{"compound": "tetragonal PtCu4", "space_group": "I4/m", "method": "HSE", "calculated E_gap [eV]": 0.0}
{"compound": "tetragonal Ti2RuB2", "space_group": "P4/mbm", "method": "mBEEF", "calculated E_gap [eV]": 0.0}